orthorhombic MoCoCl5 [C2221] by r2SCAN+U+rVV10 → D_calc 3.25 g/cm³, energy above the convex hull of competing phases 113 meV per atom